When a loss peak (mostly the O-H stretch of OH bonded to Si) in the infrared difference spectrum (after less before, reacting groups only, field normal to the surface, 20 cm-1 line width) of the step O-H* + O-MoCl4* → (O)2MoCl3* + HCl (earlier: MoCl5 binds at O-H and loses Cl as HCl) on amorphous SiO2 with a surface OH density of 4.1 nm⁻² (supercell cross-section 1.5 nm²) is calculated with r²SCAN+rVV10 (remark: not checked against measurements; one small patch, and a learned potential made the glass; the product may have lower forms), the per-cell reduction in infrared intensity IIR, from peak height as a single-line equivalent is 51 km/mol.

We ran r²SCAN+rVV10 on a loss peak (mostly the scissor of NH2 bonded to Si) in the infrared difference spectrum (after less before, reacting groups only, field normal to the surface, 20 cm-1 line width) of the step N-H* + SiMe3(NMe2) → N-SiMe3* + HNMe2 on Si(100)-(2×1) surface made up of H–Si–Si–NH2 dimers with all NH2 groups on one side of the row (supercell cross-section 1.2 nm²) (remark: not checked against measurements; this method's intensities are noisy on Si and Ge, and weak ones by twofold or more; the product may have lower forms) and found that its per-cell reduction in infrared intensity IIR, from peak height as a single-line equivalent is 32 km/mol.